Computed values

According to rev-vdW-DF2, (CH3)3CNH2 adsorbed on Mo(110) precovered with 2.3 acac per nm² (1.75 nm² cell, acac: acetylacetonate) (remark: this method missed its lab check on clean surfaces; the layer has a lower arrangement that the search missed) has an adsorption energy E_ads (negative = bound) of -0.91 eV.